Simulation summary

| Crystal | Space group | Functional | Calculated minimum direct band gap (G0W0+SOC) [eV] | Calculated difference between the direct and fundamental band gaps (G0W0+SOC) [eV] |
|---|---|---|---|---|
| MgAs₄ | P4₁2₁2 | G₀W₀@r2SCAN (with r2SCAN's spin-orbit coupling added) | 1.60 | 0.00 |